Computed values

Within PBEsol on HSE06 geometries, an interstitial C atom complexed with an interstitial N atom in diamond cubic Si (charge 0, spin 1/2, about Cs symmetry, nucleus: Si with 4 Si at 2.33 to 2.36 Å, 3.15 Å from the atom with the most spin, mean of 2 alike) is found to have an integrated spin magnetization in the atom's Voronoi volume of 0.035 electrons.